First-principles data

wurtzite AlN, As_N center, charge +1, spin 1/2, about C3v symmetry, nucleus: Al with 4 N at 1.86 to 1.93 Å, 4.77 Å from the atom with the most spin, mean of 3 alike; r²SCAN on HSE06 geometries (remark: the isotropic part lacks core polarization); isotropic component of the aluminum-27 hyperfine interaction 6.09 MHz; ²⁷Al dipolar hyperfine coupling b (A∥ = a_iso + 2b) 1.56 MHz
α-Al2O3 in R-3c, #167, N_O center, charge 0, spin 1/2, about C2 symmetry, nucleus: Al with 5 O at 1.84 to 2.02 Å and 1 N at 2.02 Å, 2.02 Å from the atom with the most spin, mean of 2 alike; PBEsol on HSE06 geometries (remark: the isotropic part lacks core polarization); isotropic component of the aluminum-27 hyperfine interaction 6.52 MHz; ²⁷Al dipolar hyperfine coupling b (A∥ = a_iso + 2b) 3.43 MHz